1. GaAs(110) clean surface, reaction PH2C(CH3)3(g) → PHC(CH3)3* + H* (dissociative adsorption; PHC(CH3)3 goes to the As atom and H to the Ga atom) at two top atoms that face each other across a trough (bare Ga and bare As), 1.35 nm² cell: r2SCAN+rVV10 P-As distance at the transition state (a bond that the reaction forms) 2.46 Å, H-Ga distance at the transition state (a bond that the reaction forms) 1.68 Å, P-H distance at the transition state (a bond that the reaction breaks) 1.83 Å, lower bound on the transition state's imaginary frequency 62 cm-1